Calculated properties

cubic Sc3GeN (Pm-3m, No. 221), P = 3 GPa by r2SCAN → length of lattice vector a 4.314 Å, calculated density 4.582 g/cc, mean nearest-neighbour distance 2.336 Å, shortest Sc nearest-neighbour distance 2.157 Å, largest Sc–ligand distance in the first coordination shell 2.157 Å, volumetric change -2.318 %
monoclinic RuGe (C2/m, No. 12), -1% uniaxial deformation along [001] by PBEsol → length of lattice vector a 11.68 Å, unit-cell edge length b 3.860 Å, unit-cell edge length c 5.492 Å, calculated density 9.594 g/cc, mean nearest-neighbour distance 2.506 Å, shortest Ru nearest-neighbour distance 2.477 Å
SrAgFeF6 (P-31c) by PBE+U → length of lattice vector a 5.814 Å, unit-cell edge length c 10.06 Å
orthorhombic Mo2NbVSe8 (Pmm2, No. 25) by r2SCAN+D3(BJ) → length of lattice vector a 3.345 Å, unit-cell edge length b 12.79 Å, unit-cell edge length c 5.824 Å, calculated density 6.449 g/cc, mean nearest-neighbour distance 2.521 Å